Computed values

[r2SCAN+rVV10] NF₃ on GaN(0001) terminated by a 3:1 mix of OH and H₂O on the top Ga atoms, coverage 0.95 per nm², reacted: split into NOF (with O from the surface, unbound) and 2 × F (on Ga), 2 F-N bonds opened (remark: not checked against measurements; the slab has an unscreened polarization field; the surface is metastable, as it has a lower form; other products may be lower): adsorption energy with surface reaction, referenced to the gas-phase molecule (exothermic negative) = -4.21 eV